First-principles data

Ta2AlC MAX phase (space group P63/mmc), Ag incorporated on the Ta sublattice, 1 of 16 replaced | vdW-DF-cx (remark: doubtful: it includes the strain energy of another functional's geometry) | substitution energy: 3.26 eV
monoclinic La2PdZn intermetallic (space group P21/m), neutral vacant Zn site, 32-atom cell, μi = μi(pure element) | r²SCAN | defect formation enthalpy ΔHf: 0.88 eV
tetragonal Fe7Ir intermetallic (space group I4/mmm), neutral Fe-on-Ir antisite, 32-atom cell, Fe-rich growth conditions | GGA-PBEsol | defect formation enthalpy ΔHf: 0.01 eV
BaCuPS4 (space group I-4), (100) surface, 10.1 Å film | HSE06 | computed band gap Eg: 3.35 eV
tetragonal calcium nickel nitride (CaNiN) (space group P42/mmc), P incorporated on the N sublattice, 1 of 8 replaced | LDA | average DOS within approximately ±0.4 eV of the Fermi level: 0.501 states/eV per atom
orthorhombic calcium titanium iridium oxide (CaTi2IrO8) (space group Cmmm), neutral vacant O site (next to 2 Ti), 24-atom cell, μi = μi(pure element) | LAK (remark: doubtful: it includes the strain energy of another functional's geometry) | defect formation enthalpy ΔHf: 0.88 eV
In2AlAs3 (space group P-3m1), (10-10) surface, 10.2 Å film | GGA-PBEsol | surface energy σ: 0.65 J/m2
Zr2Co2Sn intermetallic, (100) film, slab thickness of about 11 Å, surface indexed in the ordered cell | HISS | work function: 3.24 eV